Calculated properties

Crystal & System & Method & Remark & Harmonic wavenumber [cm⁻¹] \\
\hline
H/Si(001)-(2×1) (fully covered apart from the reacting sites) & band of the antisymmetric Si-H stretch of SiH2 bonded to Cl and Ge (one mode per cell) at the reacting site after the step SiH2Cl2(g) → SiH2Cl* + Cl* (at the two atoms of one dimer (bare Si and bare Ge)), 2.4 nm² per periodic cell & PBEsol & the product may have lower forms & 2146 \\